First-principles data

We ran r²SCAN+U on WIrO6 (R-3) and found that its density is 7.57 g/cc, its energy above the convex hull of competing phases is 97 meV per atom and its electronic density of states at the Fermi level N(E_F) is 0.14 per eV per atom.
When Bi2CaBa2 (Pnma) is calculated with r²SCAN+rVV10, the density is 6.11 g/cc and the cohesive energy is 3.51 eV per atom.